Calculated properties

As measured, CaF2 (phase not stated) has a surface energy of 0.45 J/m² (78 K).
Q: What does PBEsol give for the (010) face of orthorhombic calcium fluoride (film 5.3 angstroms in thickness)?
A: The surface energy is 0.61 J/m2.

Task: estimate the PBE result for the (101) surface of LaCo2Ge2 (space group I4/mmm) (11.4 Å film).
Answer: surface energy 1.38 J/m2

Q: What does WC give for the (110) face of B2 cobalt aluminide (film 7.9 angstroms in thickness) (remark: doubtful: it includes the strain energy of another functional's geometry)?
A: The surface energy is 2.38 J/m2.

Q: What does RPBE give for the (10-10) surface of MgS (space group P63mc) (3.5 Å film) (remark: doubtful: it includes the strain energy of another functional's geometry)?
A: The surface energy is 0.40 J/m2.

Task: estimate the PET-OMat-S (machine-learned potential) result for the (11-20) face of BaPbH6 (space group R-3m, No. 166) (film 7.2 angstroms in thickness).
Answer: surface energy 0.15 J/m2

Q: What does PBE give for the (11-20) face of Be2YNbSi2 (space group P-3m1, No. 164) (film 3.7 angstroms in thickness)?
A: The surface energy is 1.94 J/m2.

Measurements on TiO2 (rutile, P42/mnm) find a mean surface energy of 2.2 J/m² (calorimetry).
Task: estimate the PBE result for the (010) surface of TiO2 (space group Pnma) (3.7 Å film).
Answer: surface energy 0.29 J/m2

Task: estimate the PET-OMat-S (machine-learned potential) result for the (101) face of BaSrCl4 (space group P4/mmm, No. 123) (film 12.3 angstroms in thickness).
Answer: surface energy 0.16 J/m2

Q: What does SCAN give for the (11-20) face of yttrium orthoaluminate (YAlO3) (space group R-3c, No. 167) (film 10.6 angstroms in thickness) (remark: doubtful: it includes the strain energy of another functional's geometry)?
A: The surface energy is 1.59 J/m2.

Q: What does SCAN give for the (001) face of B-tantalum pentoxide (film 13.4 angstroms in thickness) (remark: doubtful: it includes the strain energy of another functional's geometry)?
A: The surface energy is 1.75 J/m2.

Q: What does r²SCAN give for the (10-10) face of SrCu4As2 (space group R-3m, No. 166) (film 4.9 angstroms in thickness) (remark: doubtful: it includes the strain energy of another functional's geometry)?
A: The surface energy is 1.06 J/m2.

Q: What does LDA give for the (100) surface of ZrGeTe (space group P4/nmm) (15.5 Å film) (remark: doubtful: it includes the strain energy of another functional's geometry)?
A: The surface energy is 1.46 J/m2.

In experiments on SiO2 (quartz, P3121), the mean surface energy is 0.78 J/m² (powder).
Task: estimate the non-SCC DFTB (tight binding) result for the (0001) surface of alpha-quartz SiO2 (space group P3221) (5.5 Å film).
Answer: surface energy 1.60 J/m2

Task: estimate the PBE result for the (11-20) face of Zr2CN (space group R-3m, No. 166) (film 9.8 angstroms in thickness) (remark: doubtful: it includes the strain energy of another functional's geometry).
Answer: surface energy 3.02 J/m2

Task: estimate the revPBE result for the (110) face of titanium orthosilicate (TiSiO4) (space group I41md, No. 109) (film 8.8 angstroms in thickness) (remark: doubtful: it includes the strain energy of another functional's geometry).
Answer: surface energy 0.47 J/m2

Q: What does PBEsol give for the (101) face of thallium indium diselenide (TlInSe2) (space group I4/mcm, No. 140) (film 7.6 angstroms in thickness) (remark: doubtful: it includes the strain energy of another functional's geometry)?
A: The surface energy is 0.49 J/m2.

Task: estimate the MACE-MPA-0 (machine-learned potential) result for the (001) face of rutile vanadium dioxide (space group P42/mnm, No. 136) (film 5.6 angstroms in thickness).
Answer: surface energy 1.13 J/m2

Q: What does PBE give for the (11-20) face of MoRu (space group P-6m2, No. 187) (film 6.9 angstroms in thickness)?
A: The surface energy is 2.69 J/m2.

Q: What does r²SCAN give for the (101) face of CaCo2As2 (space group I4/mmm, No. 139) (film 11.2 angstroms in thickness) (remark: doubtful: it includes the strain energy of another functional's geometry)?
A: The surface energy is 1.22 J/m2.

Q: What does PBEsol give for the (110) face of RuNiSi2 (space group P4/mmm, No. 123) (film 8.2 angstroms in thickness)?
A: The surface energy is 1.31 J/m2.

Task: estimate the BLYP result for the (11-20) surface of ZnSnAsSb (space group R3m) (10.6 Å film) (remark: doubtful: it includes the strain energy of another functional's geometry).
Answer: surface energy 0.27 J/m2

Task: estimate the PBE result for the (110) face of SiGeO4 (space group C2221, No. 20) (film 10.0 angstroms in thickness) (remark: doubtful: it includes the strain energy of another functional's geometry).
Answer: surface energy 1.16 J/m2

Q: What does r²SCAN give for the (010) face of GaAlSb2 (space group Cm, No. 8) (film 8.4 angstroms in thickness) (remark: doubtful: it includes the strain energy of another functional's geometry)?
A: The surface energy is 0.44 J/m2.

Task: estimate the CHGNet 0.3.0 (machine-learned potential) result for the (100) surface of PtGe2 (space group Pnnm) (8.7 Å film).
Answer: surface energy 0.81 J/m2

Task: estimate the PET-OMAD-S (machine-learned potential) result for the (110) face of Ru2IrAg (space group Pmmm, No. 47) (film 8.9 angstroms in thickness).
Answer: surface energy 2.02 J/m2

Task: estimate the SevenNet-0 (machine-learned potential) result for the (010) face of TiNiGe2 (space group Pmn21, No. 31) (film 11.5 angstroms in thickness).
Answer: surface energy 1.14 J/m2

Task: estimate the PBEsol result for the (001) face of HgSb4 (space group P21/c, No. 14) (film 14.3 angstroms in thickness) (remark: doubtful: it includes the strain energy of another functional's geometry).
Answer: surface energy 0.49 J/m2

Task: estimate the PET-OMAD-S (machine-learned potential) result for the (010) face of Sc3AlN4 (space group C2/m, No. 12) (film 6.2 angstroms in thickness) (remark: doubtful: the cells may differ in a second way, such as a distortion that only some of them made, so their differences needn't come from the stated change).
Answer: surface energy 2.60 J/m2

Task: estimate the SevenNet-l3i5 (machine-learned potential) result for the (100) surface of Pb4SnSe5 (space group I4/mmm) (6.4 Å film).
Answer: surface energy 0.44 J/m2

Task: estimate the PBE result for the (100) surface of Sc2InN3 (space group C2/m) (9.6 Å film) (remark: doubtful: it includes the strain energy of another functional's geometry).
Answer: surface energy 1.92 J/m2

Q: What does MACE-MPA-0 (machine-learned potential) give for the (010) face of lautite (CuAsS) (film 3.8 angstroms in thickness)?
A: The surface energy is 0.28 J/m2.

Task: estimate the PBEsol result for the (100) face of FeCoB2 (space group I-4m2, No. 119) (film 7.3 angstroms in thickness).
Answer: surface energy 3.58 J/m2